Cohesive energy: calculated and measured

chalcopyrite CuInTe2
- calculated, r2SCAN: 3.07 eV/atom
- calculated, r2SCAN+rVV10: 3.28 eV/atom
- calculated, PBE: 2.94 eV/atom
- expt.: 2.78 eV per atom (mass spectrometry)

RuSe2 (Pa-3)
- calculated, r2SCAN: 4.31 eV/atom
- calculated, the RPA on formation and cohesion (on r2SCAN's orbitals): 4.31 eV/atom
- calculated, PBE: 4.42 eV/atom
- expt.: 4.59 eV per atom (heats of formation)

Tl2O (R-3m)
- calculated, RPA, on the r2SCAN+rVV10 structure: 2.96 eV/atom
- calculated, r2SCAN: 3 eV/atom
- calculated, r2SCAN+rVV10: 3.2 eV/atom
- expt.: 2.69 eV per atom (heats of formation)

VO2(M)
- calculated, r2SCAN+rVV10: 6.22 eV/atom
- calculated, r2SCAN: 6.07 eV/atom
- calculated, PBE: 6.22 eV/atom
- expt.: 5.96 eV per atom (heats of formation)
- expt.: 5.9241 eV per atom (monoclinic, 0 K)

kotulskite (PdTe)
- calculated, PBE: 3.41 eV/atom
- calculated, r2SCAN: 3.54 eV/atom
- calculated, the RPA on formation and cohesion (on PBEsol's orbitals): 3.19 eV/atom
- expt.: 626 kJ/mol, or 3.24 eV per atom (heats of formation)

zinc-blende ZnS (F-43m)
- calculated, r2SCAN: 3.19 eV/atom
- calculated, PBE: 2.91 eV/atom
- calculated, diffusion Monte Carlo, on the r2SCAN structure: 3.08 eV/atom
- expt.: 609 kJ/mol, or 3.16 eV per atom (zinc blende)
- expt.: 3.17 eV per atom (β, 298 K)
- expt.: 3.11 eV per atom (zincblende)

lawrencite (FeCl2) (R-3m)
- calculated, r2SCAN: 3.52 eV/atom
- calculated, r2SCAN+rVV10: 3.66 eV/atom
- expt.: 234 kcal/mol, or 3.38 eV per atom (298 K)
- expt.: 3.47 eV per atom (heats of formation)

fcc Th
- calculated, r2SCAN+rVV10: 6.36 eV/atom
- calculated, r2SCAN: 5.94 eV/atom
- calculated, PBE: 6.29 eV/atom
- expt.: 137.5 kcal/mol, or 5.963 eV per atom (α, A1, heat of sublimation at 298 K)

bixbyite In2O3 (Ia-3)
- calculated, diffusion Monte Carlo, on the r2SCAN structure: 4.55 eV/atom
- calculated, r2SCAN: 4.51 eV/atom
- calculated, r2SCAN+rVV10: 4.68 eV/atom
- expt.: 4.49 eV per atom

α-V2O5
- calculated, r2SCAN: 5.83 eV/atom
- calculated, r2SCAN+rVV10: 5.94 eV/atom
- expt.: 5.6292 eV per atom (0 K)

Pb3O4 (P42/mbc)
- calculated, r2SCAN+rVV10: 4.16 eV/atom
- calculated, r2SCAN: 4 eV/atom
- expt.: 3.3927 eV per atom (tetragonal, 0 K)

face-centered cubic Kr
- calculated, r2SCAN+rVV10: 0.14 eV/atom
- expt.: 2.8 kcal/mol, or 0.121 eV per atom (solid, heat of sublimation corrected to 0 K)